H-terminated Si(100)-(2×1) (one H per dimer atom), O atom (in C11H21O2; bonded to H and C; donating an H bond to O) of reacted 2,2,6,6-tetramethyl-3,5-heptanedione (enol) (turned into C11H21O2 (with H from the slab, on Si)), adsorption density 0.42 nm⁻² | r2SCAN+rVV10 (remark: other products may be lower) | bond length O-H 0.97 Å | bond length O-C 1.36 Å | hydrogen-bond length from H to its acceptor (donated to O) 1.82 Å | height above the adsorbate-free surface's top heavy atom 3.1 Å
gas-phase DEA channel GaBr3(C2H4) + e⁻ → GaBr3⁻ + C2H4 | B2GP-PLYP-D3(BJ)//ωB97X-D3(BJ) (remark: not checked against measurements) | thermochemical threshold energy at 0 K -1.55 eV
the gas-phase reaction Ge(acac)2 + H2O → Ge(OH)(acac) + Hacac, acac: acetylacetonato | transition-state theory on CCSD(T)//ωB97M-V (remark: not checked against measurements; the barrier from the reactants' complex may be much higher) | log10 of the rate per molecule in s⁻¹ under 100 Pa of the co-reactant (200 °C) -1.9 | log10 of the rate per molecule in s⁻¹ under 100 Pa of the co-reactant (300 °C) -1.1 | log10 of the rate per molecule in s⁻¹ under 100 Pa of the co-reactant (400 °C) -0.5
wz-GaN with a cation-site Sc concentration of 25%, film orientation (0001), biaxial strain -1%, one Ga36Sc12N48 SQS, switching path: uniform, via layered hexagonal | r2SCAN+rVV10 (remark: this method missed its lab check; real films switch at far lower fields) | intrinsic coercive field from the path's steepest slope (forward) 34.7 MV/cm | intrinsic coercive field from the path's steepest slope (backward) 35.0 MV/cm
Ru in P6_3/mmc, pure shear stress on the (10-10) plane in the [0001] direction | r2SCAN | volume change (at 1.4% shear strain) 0.0 % | volume change (at 3.5% shear strain) 0.1 % | volume change (at 7% shear strain) 0.3 % | volume change (at 10.5% shear strain) 0.7 % | volume change (at 12.2% shear strain) 0.9 % | volume change (at 14% shear strain) 1.2 %
single Si adatom on the Ir/Si-terminated surface of the MnP-type IrSi(010) slab, bulk-truncated surface | RPBE (remark: the same calculation in r2SCAN missed its lab check on pure metals' adatoms; the perfect crystal would probably distort at 0 K; this ideal face wouldn't be stable in equilibrium; the crystal distorts easily, so it may depend on the cell; may not be converged with the cell's size) | activation energy of diffusion, formation plus migration (along [100], stoichiometric crystal at 300 °C) 1.43 eV | activation energy of diffusion, formation plus migration (across [100], stoichiometric crystal at 300 °C) 1.69 eV
O_ad on free-standing monolayer PdS2 (pentagonal) | rev-vdW-DF2 (remark: not checked against measurements) | formation energy when neutral (from O2 gas) -1.07 eV
α-cristobalite SiO2(101) slab terminated by 4.9 single Si–OH groups per nm² of surface, etch step (*O)2HfF2 + HCl(g) → (*O)HfClF2···*OH (HCl adding across the Hf-O back bond; once the site has reacted with 1 HF; Hf in place of the reacting Si atom; the site also has a dative bond to *OH), 1.63 nm² surface cell | transition-state theory on r2SCAN+rVV10 (remark: this method missed its lab check on barriers) | log10 of the rate of crossing the barrier in s⁻¹ (from the gas at 1 Torr, per free site, 600 °C) 4.3 | log10 of the rate constant of crossing the barrier in s⁻¹ (from the adsorbed state, 25 °C) 10.3 | log10 of the rate constant of crossing the barrier in s⁻¹ (from the adsorbed state, 250 °C) 11.2 | log10 of the rate constant of crossing the barrier in s⁻¹ (from the adsorbed state, 600 °C) 11.7